Computed values

* YCuSnS₃ (P2₁/m, No. 11), holes in the valence band: r²SCAN+SOC thermoelectric power (TEP) at 900 K with doping of 1e+18 per cubic centimetre 725 μV K⁻¹, thermoelectric power (TEP) at 900 K with doping of 1e+19 per cubic centimetre 528 μV K⁻¹, thermoelectric power (TEP) at 900 K with doping of 1e+20 per cubic centimetre 335 μV K⁻¹, thermoelectric power (TEP) at 900 K with doping of 1e+21 per cubic centimetre 164 μV K⁻¹
* MgHgS₂ (Cm, No. 8), free carriers (electrons): r²SCAN+SOC thermoelectric power (TEP) at 900 K with doping of 1e+18 per cubic centimetre -441 μV K⁻¹, thermoelectric power (TEP) at 900 K with doping of 1e+19 per cubic centimetre -249 μV K⁻¹, thermoelectric power (TEP) at 900 K with doping of 1e+20 per cubic centimetre -96 μV K⁻¹
* TlSe-type InGaTe₂ (I4/mcm, No. 140), free carriers (electrons): HSE06+SOC thermoelectric power (TEP) at 900 K with doping of 1e+18 per cubic centimetre -7 μV K⁻¹, thermoelectric power (TEP) at 900 K with doping of 1e+19 per cubic centimetre -25 μV K⁻¹, thermoelectric power (TEP) at 900 K with doping of 1e+20 per cubic centimetre -140 μV K⁻¹, thermoelectric power (TEP) at 900 K with doping of 1e+21 per cubic centimetre -65 μV K⁻¹
* double perovskite Sr₂InTaO₆, holes in the valence band: HSE06+SOC thermoelectric power (TEP) at 900 K with doping of 1e+18 per cubic centimetre 872 μV K⁻¹, thermoelectric power (TEP) at 900 K with doping of 1e+19 per cubic centimetre 674 μV K⁻¹, thermoelectric power (TEP) at 900 K with doping of 1e+20 per cubic centimetre 476 μV K⁻¹, thermoelectric power (TEP) at 900 K with doping of 1e+21 per cubic centimetre 279 μV K⁻¹
* Ca₃N₂ (C2/m, No. 12), free carriers (electrons): r²SCAN+SOC thermoelectric power (TEP) at 900 K with doping of 1e+18 per cubic centimetre -513 μV K⁻¹, thermoelectric power (TEP) at 900 K with doping of 1e+19 per cubic centimetre -319 μV K⁻¹, thermoelectric power (TEP) at 900 K with doping of 1e+20 per cubic centimetre -158 μV K⁻¹, thermoelectric power (TEP) at 900 K with doping of 1e+21 per cubic centimetre -94 μV K⁻¹
* CaP (P-62m), holes: r²SCAN+SOC (remark: The undoped crystal's own electrons and holes change the coefficient by 10 μV/K or more up to 10¹⁸ per cm³ at 600 K and up to 10¹⁹ at 900 K, and the second set's often at heavier doping and lower temperature too. Those values, of which some even have their sign reversed, hang on the gap, and on giving electrons and holes the same relaxation time. r2SCAN usually makes a gap too narrow. HSE06 gives these bands a gap of 0.97 eV) thermoelectric power (TEP) at 900 K with doping of 1e+18 per cubic centimetre -49 μV K⁻¹, thermoelectric power (TEP) at 900 K with doping of 1e+19 per cubic centimetre 314 μV K⁻¹, thermoelectric power (TEP) at 900 K with doping of 1e+20 per cubic centimetre 232 μV K⁻¹, thermoelectric power (TEP) at 900 K with doping of 1e+21 per cubic centimetre 84 μV K⁻¹
* Ga2S3 (Imm2), electrons: HSE06+SOC thermoelectric power (TEP) at 900 K with doping of 1e+18 per cubic centimetre -489 μV K⁻¹, thermoelectric power (TEP) at 900 K with doping of 1e+19 per cubic centimetre -297 μV K⁻¹, thermoelectric power (TEP) at 900 K with doping of 1e+20 per cubic centimetre -152 μV K⁻¹
* Li₂Nb₄O₁₁ (C2/m, No. 12), holes in the valence band: r²SCAN+SOC (remark: The holes are so heavy that they may hop rather than move in bands, which the calculation assumes) thermoelectric power (TEP) at 900 K with doping of 1e+18 per cubic centimetre 833 μV K⁻¹, thermoelectric power (TEP) at 900 K with doping of 1e+19 per cubic centimetre 635 μV K⁻¹, thermoelectric power (TEP) at 900 K with doping of 1e+20 per cubic centimetre 436 μV K⁻¹, thermoelectric power (TEP) at 900 K with doping of 1e+21 per cubic centimetre 237 μV K⁻¹